DFT results

r2SCAN gives a neutral Zn-on-Rh antisite in TaRhCoZn (I-4m2) (32-atom cell) a DOS near EF (about ±0.4 eV) of 0.441 states/eV per atom.

PBEsol gives Zr3ZnP (Cmcm) a DOS near EF (about ±0.4 eV) of 0.737 states/eV per atom.

MVS predicts that ordered NbS0.5Se1.5 (P-6m2) has a DOS near EF (about ±0.4 eV) of 0.697 states/eV per atom.

r2SCAN gives tantalum-site niobium in TaFe (Pm-3m) (1 in 16) a DOS near EF (about ±0.4 eV) of 0.701 states/eV per atom, a DOS spin polarization near EF of 50.25 %, a total spin moment per cell of 16.15 μB and a largest local magnetic moment (spin contribution) of 1.614 μB.

HSE06 gives a neutral vacant oxygen site in Li3BaNb4O12 (Im-3) (40-atom cell) a DOS near EF (about ±0.4 eV) of 0.148 states/eV per atom.

BEEF-vdW gives BaRh6Si4 (P-6m2) a DOS near EF (about ±0.4 eV) of 0.370 states/eV per atom.

PBEsol gives skutterudite rhodium triphosphide a DOS near EF (about ±0.4 eV) of 0.132 states/eV per atom.

HSE06 gives ZrIr (P21/m) a DOS near EF (about ±0.4 eV) of 0.317 states/eV per atom.

r²SCAN+rVV10 predicts that chromium-site nickel in Cr3Ge (Pm-3n) (1 in 24) has a DOS near EF (about ±0.4 eV) of 0.784 states/eV per atom.

PBEsol gives manganese-site tin in Cu3Au-type MnNi3 (25% Sn) a DOS near EF (about ±0.4 eV) of 1.075 states/eV per atom, a DOS spin polarization near EF of 7.58 %, a total spin moment per cell of 14.34 μB and a largest local magnetic moment (spin contribution) of 3.132 μB.

HSE06 predicts that Ba4Sr2AlGaO2 (I4/mmm) has a DOS near EF (about ±0.4 eV) of 0.505 states/eV per atom, a polycrystalline shear modulus in the Voigt-Reuss-Hill approximation of 22.33 GPa, a VRH Young's modulus of 55.28 GPa, a highest zone-center phonon frequency of the computed cell of 357.0 cm^-1, a Hill-averaged Poisson ratio of 0.238 and a polycrystalline longitudinal sound velocity of 3.761 km/s.

r2SCAN gives W5Ta4 (I4/mmm) a DOS near EF (about ±0.4 eV) of 0.636 states/eV per atom.

r2SCAN gives neutral aluminum on the magnesium site in MgNi2Al (Fm-3m) (32-atom cell) a DOS near EF (about ±0.4 eV) of 0.536 states/eV per atom.

PBEsol predicts that Pb3SnO (Pm-3m) has a DOS near EF (about ±0.4 eV) of 0.283 states/eV per atom and a highest zone-center phonon frequency of the computed cell of 100.6 cm^-1.

rVV10 predicts that cadmium-site aluminum in Pt5CdP (P4/mmm) (1 in 4) has a DOS near EF (about ±0.4 eV) of 0.422 states/eV per atom.

PBEsol predicts that chromium-site tungsten (site 1 of 2) in chrome carbide (Cmcm) (1 in 18) has a DOS near EF (about ±0.4 eV) of 0.741 states/eV per atom.

HSE06 gives copper-site silver (site 3 of 3) in Ca2Cu4AlGe3 (C222) (1 in 12) a DOS near EF (about ±0.4 eV) of 0.330 states/eV per atom.

HSE06 predicts that oxygen-site fluorine in CaCuO2 (P4/mmm) (1 in 16) has a DOS near EF (about ±0.4 eV) of 0.124 states/eV per atom.

LDA predicts that a neutral vacant tantalum site in TaVFe4 (F-43m) (24-atom cell) (remark: doubtful) has a DOS near EF (about ±0.4 eV) of 1.401 states/eV per atom and a DOS spin polarization near EF of -3.80 %.

HSE06 gives Ba2Fe2OSe2F2 (I4/mmm) a DOS near EF (about ±0.4 eV) of 0.000 states/eV per atom and a largest local magnetic moment (spin contribution) of 3.527 μB.

r²SCAN+D3(BJ) predicts that vanadium-site aluminum in 1T-vanadium diselenide (1 in 9) has a DOS near EF (about ±0.4 eV) of 0.501 states/eV per atom, a DOS spin polarization near EF of 65.25 %, a total spin moment per cell of 8.159 μB and a largest local magnetic moment (spin contribution) of 1.375 μB.

r2SCAN predicts that a neutral vacant rhodium site in MgRh2Si (Cmcm) (24-atom cell) has a DOS near EF (about ±0.4 eV) of 0.467 states/eV per atom.

HSE06 predicts that SnGeSi (P-3m1) has a DOS near EF (about ±0.4 eV) of 0.167 states/eV per atom.

r2SCAN gives Ba4CuAgO8 (Cmmm) a DOS near EF (about ±0.4 eV) of 0.503 states/eV per atom and an enthalpy of mixing ΔH_mix from the I4/mmm end members Ba2CuO4 and Ba2AgO4 of -0.413 meV per atom.

AM05 predicts that Fe substituting for Al (11-fold site) in δ-Pd2Al3 (P-3m1) (1 in 18) has a DOS near EF (about ±0.4 eV) of 0.350 states/eV per atom, a DOS spin polarization near EF of -20.20 %, a total spin moment per cell of 3.328 μB and a largest local magnetic moment (spin contribution) of 3.036 μB.

r2SCAN gives Ta4AlGe (P4/mcc) a DOS near EF (about ±0.4 eV) of 0.557 states/eV per atom.

LDA gives BaNi3Zn2 (P6/mmm) a DOS near EF (about ±0.4 eV) of 0.502 states/eV per atom.

r2SCAN predicts that a neutral Au vacancy (10-fold site) in Sr2Au6Ge3 (P31m) (33-atom cell) has a DOS near EF (about ±0.4 eV) of 0.391 states/eV per atom.

r²SCAN+D3(BJ) predicts that sulfur-site phosphorus (site 1 of 7) in TaMo3S7Te (P3m1) (1 in 28) has a DOS near EF (about ±0.4 eV) of 0.223 states/eV per atom.

HSE06 gives VWRh6 (P-6m2) a DOS near EF (about ±0.4 eV) of 0.519 states/eV per atom.

LDA (VWN) gives neutral chromium on the molybdenum site in V4MoCr3 (Pmmm) (32-atom cell) a DOS near EF (about ±0.4 eV) of 1.008 states/eV per atom.

PBEsol gives CrFe8Ge3 (P-1) (middle pair) a DOS near EF (about ±0.4 eV) of 0.948 states/eV per atom, a DOS spin polarization near EF of -13.02 %, a total spin moment per cell of 32.21 μB and a largest local magnetic moment (spin contribution) of 2.117 μB.